Pb substituting for Al (site 3 of 5) in Al5P2As3 (R3m) (1 in 15) was studied in DFT-r2SCAN, where its substitutional energy equals 2.52 eV.
Within DFT (LDA), Se-site P (site 1 of 3) in trigonal TaMoSe3Te (P3m1, #156) (1 out of 12) is found to have a substitutional energy of 1.04 eV.
Cd-site In (site 2 of 2) in monoclinic Cd2SeSO8 (Pm, #6) (1 out of 4) was studied in PBE+D3(BJ) (remark: doubtful: it includes the strain energy of another functional's geometry), where its substitutional energy equals 0.46 eV.
Within MACE-MPA-0 (machine-learned potential), O substituting for N in rock-salt TiN (Fm-3m) (1 in 16) is found to have a substitutional energy of -1.69 eV.
Within DFT-PBEsol, N-site Se in tetragonal Ca4In2N (I41/amd, #141) (1 out of 4) is found to have a substitutional energy of -0.28 eV.
Within PET-OMat-S (machine-learned potential), Ge-site In in orthorhombic GeSiO4 (C2221, #20) (1 out of 4) is found to have a substitutional energy of 3.18 eV.
Nb-site W in trigonal TaNbC (P3m1, #156) (1 out of 9) was studied in LAK (remark: doubtful: it includes the strain energy of another functional's geometry), where its substitutional energy equals 0.83 eV.
Si-site B (next to 4 C) in monoclinic Si4C3Ge (Pm, #6) (1 out of 16) was studied in DFT-PBEsol, where its substitutional energy equals 1.20 eV.
Within MACE-MPA-0 (machine-learned potential), Al substituting for Si in NbSiC2 (P63mc) (1 in 8) is found to have a substitutional energy of 0.03 eV.
Te-site Sb (site 1 of 2) in trigonal In3GaTe2Se2 (P3m1, #156) (1 out of 8) was studied in PET-OMat-S+D3(BJ) (machine-learned potential), where its substitutional energy equals 1.25 eV.
Bi substituting for S (site 2 of 5) in Sn3S5Se (P3m1) (1 in 20) was studied in PBE+D3(BJ), where its substitutional energy equals 1.83 eV.
Within DFT (LDA), Se-site As in hexagonal TiMoSe2Te2 (P-6m2, #187) (biaxially strained by -0.8% in the ordered crystal's own (0001) plane, 1 out of 8) (remark: doubtful: it includes the strain energy of another functional's geometry) is found to have a substitutional energy of 1.14 eV.
In-site Si in rhombohedral AlIn (R-3m, #166) (1 out of 16) was studied in DFT-PBEsol (remark: doubtful: it includes the strain energy of another functional's geometry), where its substitutional energy equals 0.41 eV.
Within DFT-PBEsol, As substituting for P in half-Heusler LiMgP (F-43m) (1 in 16) is found to have a substitutional energy of 0.11 eV.
Within PET-OMat-S (machine-learned potential), Br-site Cl in tetragonal SrHBr (P4/nmm, #129) (1 out of 16) is found to have a substitutional energy of -0.52 eV.
Within DFT (LDA), vanadium-site Mn in AlB2-type VB2 (P6/mmm, #191) (1 out of 8) (remark: doubtful: it includes the strain energy of another functional's geometry) is found to have a substitutional energy of 1.88 eV.
Pb-site Nb in trigonal TiPbS2Se2 (P3m1, #156) (1 out of 4) was studied in MACE-MPA-0 (machine-learned potential) (remark: doubtful: it includes the strain energy of another functional's geometry), where its substitutional energy equals -2.99 eV.
Within DFT-PBE, Sb-site Sn in a sheet of GeBiSbSe4 (1 out of 4) (remark: doubtful: it includes the strain energy of another functional's geometry) is found to have a substitutional energy of -0.36 eV.
Within DFT-PBE, Sr substituting for Ba in KBa4Sb3O (Fmmm) (1 in 16) is found to have a substitutional energy of 0.10 eV.
O-site Cl in rutile TiO2 (P42/mnm, #136) (1 out of 16) was studied in LAK (remark: doubtful: it includes the strain energy of another functional's geometry), where its substitutional energy equals 3.54 eV.
Li-site Cd in trigonal LiAuSn2 (P-3m1, #164) (1 out of 9) was studied in DFT-r2SCAN, where its substitutional energy equals 0.81 eV.
Within AM05, In-site Zn in trigonal GaInN2 (P3m1, #156) (1 out of 9) (remark: doubtful: it includes the strain energy of another functional's geometry) is found to have a substitutional energy of 0.93 eV.
Within DFT-r2SCAN, B-site Ga in tetragonal Mo3B2 (P4/mbm, #127) (1 out of 12) is found to have a substitutional energy of 2.07 eV.
Within DFT-PBE, Cu substituting for Cd in Mg2CdPAs (P3m1) (1 in 6) is found to have a substitutional energy of 0.19 eV.